First-principles data

crystal & symmetry & system & method & remark & result \\
\hline
SnSrBaO₄ & No. 63 & - & rigid-ion Morse (force field) & - & bulk modulus 104 GPa \\
TiTaMo2O6 & R3 & - & DFT-r2SCAN & doubtful: a missing or small moment may come from starting with too little spin, or none & volume 10.9 Å³ per atom \\
MgCd3S3Se & Pmmm & +0.75% biaxial strain in the (100) plane & optB88-vdW & - & volume 21.2 Å³ per atom \\
AsGaCl₆ & No. 148 & - & DFT-HSE06 & - & calculated smallest direct gap 3.116 eV; shear modulus (Hill average) 23.66 GPa; Young's modulus (Hill average) 56.59 GPa; elastic constant C11 54.34 GPa; elastic constant C12 6.35 GPa; elastic constant C13 23.64 GPa \\
C₅N₄ & No. 161 & biaxially strained by +3% in the (112̄0) plane & rev-vdW-DF2 & - & volume 14.8 Å³ per atom \\
Ni2Cu7Sn3 & P3m1 & at 10 GPa & DFT-r2SCAN & - & calculated band gap 0.00 eV \\
CdNaCO₃F & No. 187 & - & DFT-PBEsol & doubtful & hole mass (harmonic mean over directions) 6.253 m_e \\
SnNiCu₂O₄ & No. 10 & ↑↓↑↓ spin order & DFT-PBEsol & - & mean distance to the nearest neighbour 1.881 Å \\